Calculated properties

compound	space group	method	mean distance from Al to its 6 nearest neighbours [Å]
ScAlN₂	C2/m	PBEsol	2.107